Simulation summary

[r2SCAN+D3(BJ)] WMoS2Se2 (Cm), sheet, 2 layers: cleavage energy = 0.5 J/m²
[r2SCAN+D3(BJ)] orthorhombic Sb₂Se₃ (Pnma), 2D form, 1 layer: cleavage energy = 0.5 J/m²
[PBE+D3(BJ)] monoclinic Bi₄SSeTe₄ (C2/m), 2D form, 2 layers: cleavage energy = 0.4 J/m²
[rev-vdW-DF2] monoclinic ZrSnS₂Se₂ (P2/m), 2D form, 2 layers: cleavage energy = 0.3 J/m²
[PBE+D3(BJ)] monoclinic NiSePS₂ (C2), 2D form, 2 layers: cleavage energy = 0.4 J/m²
[PBE+D3(BJ)] trigonal HfTe₂ (P3̄m1), 2D form, 1 layer: cleavage energy = 0.5 J/m²
[PBE+D3(BJ)] rhombohedral BiSbSeTe₂ (R3m), 2D form, 3 layers: cleavage energy = 0.5 J/m²
[DFT-LDA] rhombohedral Al₂TeSe (R3m), 2D form, 3 layers: cleavage energy = 0.1 J/m²
[r2SCAN+D3(BJ)] WSSe (P-3m1), sheet, 3 layers: cleavage energy = 0.5 J/m²
[PBE+D3(BJ)] rhombohedral MoPBr (R3m), 2D form, 1 layer: cleavage energy = 1.0 J/m²
[PBE+D3(BJ)] hexagonal WSeTe (P6₃mc), 2D form, 3 layers: cleavage energy = 0.7 J/m²
[MACE-MPA-0+D3(BJ) (machine-learned potential)] orthorhombic Ti₂N₂ClBr (Pmm2), 2D form, 2 layers: cleavage energy = 0.3 J/m²
[DFT-LDA] monoclinic Mo₄S₅SeTe₂ (Cm), 2D form, 1 layer: cleavage energy = 0.3 J/m²
[DFT-LDA] O1-NiO2 (P-3m1), sheet, 1 layer: cleavage energy = 0.3 J/m²
[PBE+D3(BJ)] monoclinic WReS₄ (Cm), 2D form, 2 layers: cleavage energy = 0.6 J/m²
[PET-MAD-S 1.6+D3(BJ) (machine-learned potential)] HfZrN2Cl2 (R3m), sheet, 1 layer: cleavage energy = 0.2 J/m²